## tetragonal O3SrTi, Ca-for-Ti substitution, 1-in-8 replacement
HSE06 results
substitution energy E_sub: 8.5 eV